RPBE gives Zr2VPd3Si3 (space group Amm2) a calculated energy gap of 0.0 eV.

rev-vdW-DF2 gives ordered Sn0.4Ge0.6Te (space group C2/m, monoclinic) (+1.5% (001) biaxial strain) a calculated energy gap of 0.2 eV.

DFT (LDA) predicts that K2SbNbO6 (space group Pmm2) (-3% biaxial strain in the (100) plane) has a calculated energy gap of 0.9 eV.

PBE+U predicts that a 2D slab of ordered W0.5Mo0.5O3 has a calculated energy gap of 1.5 eV.